{"compound": "Bi5Ba8Se", "space_group": "I-4", "system": "neutral V_{Bi} (site 1 of 2), periodic cell with 28 atoms", "method": "hybrid DFT (HSE06)", "DOS within ~0.4 eV of E_F [states/eV per atom]": 0.100}